Within r²SCAN-D4//ωB97X-D3(BJ), the gas-phase abstraction Al(CH3CH(CH3)O)(CH3)2 + NH2 → Al(CH3CH(CH3)O)(CH2)(CH3) + NH3 is found to have a reaction enthalpy at 298 K of -32.8 kJ/mol.